DFT results

Hf1 Se6 Ti1 Zr1 [P3m1, No. 156], neutral missing Hf atom (v_Hf), 36-atom cell, chemical potentials of the pure elements; PBE+D3(BJ); formation energy: 6.84 eV